DFT results

| Compound | System | Method | Remark | Result |
|---|---|---|---|---|
| gaseous trifluoroacetylacetone (enol) (Htfac) | O atom (bonded to C; accepting an H bond from O), isolated molecule | r²SCAN ΔSCF on r²SCAN+rVV10 geometries | - | O 1s CEBE (vs. vacuum, calibrated to one measured line) 538.03 eV; ΔBE(O 1s) vs. gas-phase H2O (reference O bonded to 2 H) -1.87 eV; initial-state term of ΔEB(O 1s) relative to O attached to 2 H in H2O gas 0.45 eV; core-hole screening part of the O 1s CLS relative to O coordinated to 2 H in an isolated H2O molecule -2.32 eV |
| Pt cluster with 2 atoms on H-covered Si(111), at one H per top Si atom | lowest form found, including any reaction with the surface | HSE06+D3(BJ)//r²SCAN+rVV10 | the same calculation in r2SCAN+rVV10 missed its lab check; it reacts with the surface, and a lower structure may well be missing | island binding energy per atom with respect to well-separated adatoms (> 0 if bound) 0.31 eV; cluster binding energy per atom with respect to atoms in vacuum (> 0 if bound) 4.60 eV |
| *CH3I → *CH3 + *I on TaSi2(10-12) (Si-terminated) | - | rev-vdW-DF2 | not checked against measurements; the surface itself rearranges | reaction energy E_rxn, non-interacting separate adsorbates -1.69 eV |
| a-MoO3 with 4.1 OH/nm² (Mo native oxide model) | reaction HfCp2Cl2 → Hf(C5H5)2Cl* + Cl* (HfCp2Cl2 = dichlorobis(cyclopentadienyl)hafnium), 1.46 nm² cell | optB88-vdW//r²SCAN+rVV10 | not checked against measurements; one patch of a glass that a learned potential made | reaction energy from the separated reactants to the adsorbed products -1.47 eV |